ZrV₃O₈ (space group C2/m) (-1% uniaxial strain along [010]) was studied in DFT (PBEsol), where its cell parameter a equals 9.176 Å, its b lattice parameter equals 5.856 Å, its c-axis lattice parameter equals 4.637 Å, its ρ equals 4.960 g/cm^3, its mean NN distance equals 1.919 Å and its minimum first-shell distance around Zr equals 2.066 Å.

Within LDA+U, FeSbO4 (space group F222) (+0.8% biaxial strain in the (100) plane) is found to have a magnetic moment of 0.0 μB/atom.

Within optB88-vdW, PtAl2 (space group Fm-3m) (on the lattice of PtIn2) is found to have a D(E) averaged from about 0.2 eV below to about 0.2 eV above E_F of 0.476 states/eV per atom and an average Fermi velocity of 8.926 10⁵ m/s.

Within LAK, KLaZr₂O₆ (space group I-42m) (remark: doubtful: it includes the strain energy of another functional's geometry) is found to have an E_form of -3.6 eV atom⁻¹.

MnNiP (space group P-62m) (-3.6% biaxial strain in the (0001) plane) was studied in DFT-LDA (remark: doubtful), where its energy relative to the unstrained structure equals 6.270 meV per atom.

θ-CuGa₂ was studied in DFT-LDA, where its D(E) averaged from about 0.2 eV below to about 0.2 eV above E_F equals 0.240 states/eV per atom and its average Fermi velocity equals 11.51 10⁵ m/s.

CuAu-ordered In₀.₅Ga₀.₅Sb was studied in DFT-LDA, where its bulk elastic modulus equals 51 GPa.

α-disodium disulfide (space group P-62m) (-2% biaxial strain in the (0001) plane) was studied in DFT (PBE), where its effective mass of electrons equals 0.39 m₀.

Within Tersoff (force field), GeSi₂ (space group P-3m1) (+2.4% uniaxial strain along [1-100]) is found to have a softest optical mode frequency at q = 0 (negative if unstable) of 109.8 cm⁻¹.

Within PET-OMat-S (machine-learned potential), ordered TiNiGe₀.₅Si₁.₅ (space group Pm) (+3% biaxial strain in the (001) plane) is found to have a V/N of 14 A^3/atom.

Within vdW-DF2, Ba2CaWS6 (space group I4/m) is found to have a V/N of 27 A^3/atom.

ordered Ta₀.₅Nb₀.₅As (space group Imm2) was studied in optB88-vdW, where its bulk elastic modulus equals 167 GPa.

Ir3Al (space group Pm-3m) (on the lattice of Ir3In) was studied in r2SCAN meta-GGA (remark: without LO-TO splitting), where its ω_max(Γ) equals 188 cm⁻¹.

Within DFT (PBEsol), Rb₂AuCuO₂ (space group C2/m) (remark: doubtful) is found to have a m_h* (harmonic average over directions) of 0.554 m₀.

ordered In₀.₈Ga₀.₂P₀.₆As₀.₄ (space group R3m) (+1.2% biaxial strain in the (0001) plane) was studied in GFN1-xTB (tight binding), where its energy relative to the unstrained structure equals 2.432 meV per atom and its average of the two in-plane principal stresses (tension taken as positive) equals 1.221 GPa.

ordered InP₀.₅As₀.₅ (space group P-4m2) (-0.5% biaxial strain in the (001) plane) was studied in DFT (PBEsol), where its strain along the (001) plane normal equals 0.558 %.

V₂HfCN₂ (space group P3m1) was studied in DFT (PBE), where its V/N equals 10 A^3/atom.

Sr₄RhSbO₈ (space group C2/m) was studied in r2SCAN meta-GGA, where its V/N equals 14 A^3/atom.

ThBi (space group Pm-3m) was studied in DFT (PBEsol), where its E_form equals -0.6 eV atom⁻¹.

In the lab, unstrained ZnS (β, F-43m) shows a band gap of 3.54 eV (300 K). 10H-zinc(II) sulfide (-1.6% biaxial strain in the (10-10) plane) was studied in HSE06@PBE, where its calculated minimum direct energy gap equals 3.454 eV.

ordered Sc₀.₂₅Al₀.₇₅N (space group Pm-3m) was studied in DFT-LDA (remark: without LO-TO splitting), where its ω_max(Γ) equals 730 cm⁻¹.

CoZnTe₂ (space group P-4m2) (+1.5% biaxial strain in the (001) plane) was studied in DFT (PBEsol), where its strain along the (001) plane normal equals -1.926 %.

EuPd2As2 (space group P4/mmm) was studied in DFT (PBE), where its magnetic moment equals 1.4 μB/atom.

Within DFT (PBEsol), NiCu (space group P-6m2) is found to have an average Fermi velocity of 3.553 10⁵ m/s and an energy relative to the P4/mmm phase of -21.83 meV per atom.

SbVSe₄ (space group P-6m2) (spins alternating (0001) planes) was studied in PBE+D3(BJ), where its V/N equals 22 A^3/atom.

Sc₂In₃AlN₆ (space group Pmm2) (at 4 GPa) was studied in DFT (PBEsol), where its calculated E_g equals 1.0 eV.

Within DFT (PBEsol), Lu₂CoIn₃ (space group P6₃/mmc) (spins ferromagnetic) is found to have a D(E) averaged from about 0.4 eV below to about 0.4 eV above E_F of 0.686 states/eV per atom, a spin polarization near the Fermi level of 0.81 % and a maximum local spin moment of 0.158 μ_B.

Within DFT (PBEsol), CuMn₂BiSe₄ (space group Cm) (-2% uniaxial strain along [010]) is found to have a cell parameter a of 14.06 Å, a b lattice parameter of 4.037 Å, a c-axis lattice parameter of 6.708 Å, a ρ of 6.099 g/cm^3, a mean NN distance of 2.451 Å and a minimum first-shell distance around Cu of 2.379 Å.

ZrWSn₂S₄ (space group P-6m2) (+1.5% biaxial strain in the (0001) plane) was studied in rev-vdW-DF2, where its strain along the (0001) plane normal equals -0.689 %.

Within DFT (PBE), TlKPb2I6 (space group P4/mmm) (remark: doubtful: it includes the strain energy of another functional's geometry) is found to have an E_form of -0.8 eV atom⁻¹.

Within PET-OMat-S+D3(BJ) (machine-learned potential), ordered Sb₂S₁.₅Te₁.₅ (space group C2/m) (remark: without LO-TO splitting) is found to have an ω_max(Γ) of 244 cm⁻¹.

TiSnS₃Se (space group P3m1) was studied in DFT-LDA, where its E_form equals -0.9 eV atom⁻¹.